Calculated properties

Q: What does MACE-MPA-0 (machine-learned potential) give for the (010) surface of UCoGe (Pnma) (6.5 Å film)?
A: The surface energy is 1.52 J/m2.

Q: What does HSE06 give for the (0001) surface plane of Co₉MoTa₂ (P-3m1) (18.6 Å slab)?
A: The computed band gap is 0.00 eV.

Task: estimate the MACE-MPA-0 (machine-learned potential) result for Ta_{Nb}× in Ca₃N₈Nb₃Ta (R-3m) (30-atom supercell, elemental reference states).
Answer: defect formation energy -0.56 eV

Q: What does HISS give for the (001) surface of V10Mo (C2/m) (5.6 Å film)?
A: The work function is 3.80 eV.

Task: estimate the r2SCAN+D3(BJ) result for ordered HfNbSe₁.₅S₀.₅Te₂ (P1).
Answer: volume 25.8 Å³/atom

Q: What does rev-vdW-DF2 give for Ge_{Au} in purple plague (AuAl₂) (Fm-3m) (1/8 substitution)?
A: The density of states within about 0.4 eV of the Fermi level is 0.255 states/eV per atom.

Q: What does r²SCAN give for P_{C} (site 4 of 6) in ordered Sn₁.₅Si₂.₅GeC₃ (P1) (1/12 substitution) (remark: doubtful: the cells may differ in a second way, such as a distortion that only some of them made, so their differences needn't come from the stated change)?
A: The density of states within about 0.4 eV of the Fermi level is 0.169 states/eV per atom.

Q: What does LDA give for a neutral Ir vacancy in ScTiIrCo (F-43m) (32-atom cell, from the pure elements) (remark: doubtful)?
A: The defect formation energy is 2.07 eV.

Q: What does PBEsol give for V_{Ga}× in Ga₂SrZn₃ (P6/mmm) (36-atom supercell, elemental reference states) (remark: doubtful)?
A: The defect formation energy is 0.42 eV.

Q: What does optB88-vdW give for CoGe₆Ir₃Rh₂Sr₃ (F222)?
A: The density of states within about 0.4 eV of the Fermi level is 0.370 states/eV per atom.

Q: What does rev-vdW-DF2 give for Mg2Sn2GeO8 (C2/m) (remark: doubtful: it includes the strain energy of another functional's geometry)?
A: The energy of formation is -2.09 eV/atom.

Q: What does optPBE-vdW give for Y substituting for Ba in cubic perovskite BaNbO3 (Pm-3m) (1 in 8) (remark: doubtful)?
A: The density of states within about 0.4 eV of the Fermi level is 0.309 states/eV per atom.

Q: What does PET-OMAD-S (machine-learned potential) give for a neutral H interstitial in Sr3Si5 (P31m) (24-atom cell, from the pure elements)?
A: The defect formation energy is -0.05 eV.

Task: estimate the r²SCAN result for Cd_{Bi} (5-fold site) in HP-bismuth oxide (with 12.5% cadmium).
Answer: computed widest gap near the Fermi level 2.108 eV and computed gap between filled and empty levels 0.000 eV
In the lab, undoped Bi2O3 (P21/c) shows a band gap of 2.9 eV.

Task: estimate the r²SCAN result for Y_{Pu} in PuTe (plutonium monotelluride) (Fm-3m) (1/16 substitution).
Answer: density of states within about 0.4 eV of the Fermi level 1.325 states/eV per atom, spin polarisation near the Fermi level 81.91 %, net spin moment of the cell 88.01 μB and largest spin moment on one atom 5.406 μB

Q: What does PET-OMat-S (machine-learned potential) give for CaTi2In4 (I4/mmm)?
A: The volume is 22.5 Å³/atom.

Task: estimate the r²SCAN result for ordered Mg₁.₅Zn₀.₅IrSi (P3m1).
Answer: lattice constant a 4.132 Å and lattice constant c 8.671 Å

Task: estimate the HISS result for Co₃Hf₂Mn (R-3m).
Answer: net moment 1.00 μB/atom

Q: What does OFR2 give for AgAu₁₀Sb₂Zn (I4/mmm) (remark: doubtful: it includes the strain energy of another functional's geometry)?
A: The energy of formation is 0.01 eV/atom.

Task: estimate the OFR2 result for V_{Pt}× (site 4 of 4) in Pt₈Sr₃Y (Cm) (periodic cell with 36 atoms).
Answer: density of states within about 0.4 eV of the Fermi level 0.582 states/eV per atom

Task: estimate the PBEsol result for Ge_{Te} in chalcopyrite copper aluminum ditelluride (1/16 substitution).
Answer: substitution energy 1.91 eV

Task: estimate the HSE06 result for CCuKSi (P4mm).
Answer: hole mass (harmonic mean over directions) 0.813 m_e and energy of mixing from KCuC2 and KCuSi2 in the P4/mmm structure 265.3 meV/atom

Task: estimate the r2SCAN+rVV10 result for NiCu2 (P-3m1).
Answer: volume 10.9 Å³/atom

Q: What does PBEsol give for a (100)-cut slab of O₄TaW (film thickness ca. 8 Å, Miller indices {001} in the underlying tetragonal lattice, Ru substitution at the outermost Ta positions)?
A: The largest spin moment on one atom is 0.098 μB.